| Formula | Symmetry | Case | Theory | Remark | Result |
|---|---|---|---|---|---|
| Cs4CdZnPb2 | C2/m | Au substituting for Cd, 1 in 4 | PBEsol | doubtful: the moment doesn't fit the electron count, so bands are partly filled on this k-mesh | calculated widest gap in the density of states around E_F 0.281 eV; calculated HOMO-LUMO gap 0.000 eV |
| triclinic In₃Al₃P₅As | No. 1 | Si at the In position (site 2 of 3), 1 in 6 | SCAN | doubtful | calculated widest gap in the density of states around E_F 1.167 eV |
| CsLaS2 | R-3m | As substituting for S, 1 in 14 | HSE06 | - | calculated widest gap in the density of states around E_F 1.278 eV; calculated HOMO-LUMO gap 1.005 eV; net magnetic moment of the simulation cell (spin only) 1 Bohr magnetons; maximum local spin moment 0.341 Bohr magnetons |
| PbTi3O7 | P21/m | - | HSE06 | - | calculated widest gap in the density of states around E_F 3.410 eV; calculated HOMO-LUMO gap 3.410 eV |